crystal  functional  remark  closest N separation at the diffusion saddle point (lowest-barrier hop) [Å]  transition-state height above the clean surface's topmost atom, for the lowest-barrier hop [Å]  q_Bader at the saddle point of the easiest hop [e]  Hirshfeld spin moment (absolute value) of the diffusing adatom at the top of the lowest hopping barrier [μB]
isolated Pt adatom on θ-TaN (0001) whose next N sites are all taken by NH  rev-vdW-DF2  an idealized termination  2.08  0.58  -0.03  0.00